Compound  Symmetry  Case  Method  Remark  Result
Ba4CuZn  P4/mmm, #123  -  HSE03+SOC  -  DOS near E_F (about ±0.2 eV) 1.112 states/eV per atom
Pt2SiGe2  Cm, #8  -  BLYP  -  DOS near E_F (about ±0.2 eV) 0.336 states/eV per atom
Hf2Ti2CN3  Pmm2  -  LAK  -  DOS near E_F (about ±0.2 eV) 0.355 states/eV per atom
IrNi5  Cmmm  -1.5% biaxial strain in the (010) plane  GGA-PBEsol  -  DOS near E_F (about ±0.2 eV) 1.698 states/eV per atom; spin polarization near the Fermi level -29.77 %; max. atomic spin moment m_s 0.586 μB; energy relative to the unstrained structure 5.154 meV/atom; mean in-plane stress (negative in compression) -5.064 GPa
RuN2  Pnnm  +3% uniaxial strain along [001]  r²SCAN-L  doubtful: the average over energy may be far from the value at the Fermi level itself, and can even change the other way  DOS near E_F (about ±0.2 eV) 0.442 states/eV per atom
Mg5In  R32, #155  -  GGA-PBEsol  -  DOS near E_F (about ±0.2 eV) 0.432 states/eV per atom; directionally averaged bare plasma frequency 6.578 eV; ab-plane unscreened plasma frequency 6.246 eV; intraband plasma frequency ω_p (E ∥ c) 7.197 eV; (ρλ)_avg over directions 11.54 10⁻¹⁶ Ω m²; in-plane ρλ product 12.60 10⁻¹⁶ Ω m²
MgHfPtZn  F-43m  at 10 GPa  r²SCAN  -  DOS near E_F (about ±0.2 eV) 0.393 states/eV per atom; average v_F 4.396 10⁵ m/s
Ti2NbV2Fe  C2/m, #12  -  r²SCAN+rVV10  doubtful: the average over energy may be far from the value at the Fermi level itself, and can even change the other way  DOS near E_F (about ±0.2 eV) 0.778 states/eV per atom